HISS run on Pb3Sn2SeTe4 (I4/mmm, no. 139), (100)-oriented surface, d_slab = 8.9 Å finished: electron affinity = 3.88 eV